Calculated properties

According to r2SCAN, CaCuBi in P63/mmc, No. 194 has an energy of formation of -0.6 eV per atom.
At the PET-OMAD-S (machine-learned potential) level, MgTi2O4 in Fd-3m, No. 227 (uniaxial strain ε = -1.2% along [111]) shows a volume of 11 Å³ per atom.
According to WC, Pt2CoAl4 in P4/mmm, No. 123 has a density of states within about 0.2 eV of the Fermi level of 0.447 states/eV per atom, a spin polarisation near the Fermi level of -18.38 % and a largest spin moment on one atom of 1.020 μB.
According to LDA, Sn4GeS4Se6 in P3m1 (+1.2% uniaxial strain along [0001]) (remark: doubtful: the gap is so narrow that the bands may be crossed or inverted) has a computed smallest direct gap of 0.478 eV.
At the HSE06+D3(BJ) level, ordered Zr0.25Ti0.75S2 in R-3m, No. 166 shows a bulk modulus of 49 GPa.
At the SG4 level, CsHBr2 in I4/mcm, No. 140 (remark: doubtful) shows a hole mass (harmonic mean over directions) of 1.247 m_e.
At the LDA level, ordered Hf2TiSi0.5Ge1.5 in Amm2, No. 38 (uniaxial strain ε = -1.2% along [100]) shows a computed band gap of 0.0 eV.
According to r2SCAN+SOC, CsNaMgCdBi2 in Pmm2 (remark: doubtful: it includes the strain energy of another functional's geometry) has an energy of formation of -0.5 eV per atom.
According to PBEsol+DMFT, MnFe7 in I4/mmm, No. 139 (shear strain of +5.4% between the [100] and [001] directions) has a largest lasting moment of a d shell in the paramagnet of 1.865 μB and a largest instantaneous moment of a d shell of 2.645 μB.
At the r2SCAN+D3(BJ) level, ZrICl in P1, No. 1 (P1 configuration) shows a volume of 28 Å³ per atom.
According to r2SCAN, PbSnTe2 in P4/mmm, No. 123 ((001) biaxial strain, ε = -2.25%) has a lattice constant c of 6.478 Å, a density of 7.485 g/cm³, a mean distance to the nearest neighbour of 3.154 Å, a shortest distance from Pb to its first shell of neighbours of 3.154 Å, a longest distance from Pb to its first shell of neighbours of 3.239 Å and a strain normal to the (001) plane of 0.128 %.
According to r2SCAN, MnFe5PtCo in Amm2, No. 38 has a computed band gap of 0.0 eV.
According to PBEsol, La2RhGa4Ge2 in I4/mmm has an elastic constant C33 of 169.9 GPa, an elastic constant C44 of 42.19 GPa, a Poisson's ratio (Hill average) of 0.255, a longitudinal speed of sound in a polycrystal of 4.548 km/s, a transverse speed of sound in a polycrystal of 2.607 km/s and an elastic Debye temperature of 314.6 K.
According to LDA, PbB2ZrO6 in R-3, No. 148 has a computed smallest direct gap of 3.940 eV.
At the PET-OMat-S (machine-learned potential) level, CoIrHf3Si4 in Cm, No. 8 shows a shear modulus (Hill average) of 68.96 GPa, a Young's modulus (Hill average) of 181.8 GPa, a Poisson's ratio (Hill average) of 0.318, a longitudinal speed of sound in a polycrystal of 4.956 km/s, a transverse speed of sound in a polycrystal of 2.562 km/s and an elastic Debye temperature of 340.4 K.
According to PBEsol, ordered Ba1.5Sr0.5FeO3 in C2, No. 5 has a net moment of 0.5 μB per atom.